{"compound": "C2/m β-Ga₂O₃ as a free-standing (100) film of 6 cation layers", "system": "indexed on a 12.2 × 3.0 × 5.8 Å cell, 2×1 cell, bare, doped with 2 N for O and 1 O vacancy per 35 Å² cell, dopants in the outermost cation layer", "method": "r²SCAN+rVV10", "remark": "this method missed its lab check", "seg. energy w.r.t. film centre (negative = favourable) [eV per N]": -0.033}
{"compound": "unsupported (001) nanosheet comprising 6 cationic layers of orthorhombic Pca21-Hf₀.₅Zr₀.₅O₂", "system": "polar axis c, Hf and Zr in alternate planes, 1×2 cell, with 2 × (OH⁻ added on the positive face and H⁺ added on the negative face), doped with 1 N for O and 1 F for O per 53 Å² cell, dopants in the outermost cation layer at the polarization's positive face", "method": "PBEsol on r²SCAN+rVV10 geometries", "remark": "the same calculation in r2SCAN+rVV10 missed its lab check; includes a lasting rearrangement of the host", "seg. energy w.r.t. film centre (negative = favourable) [eV per N]": -1.469}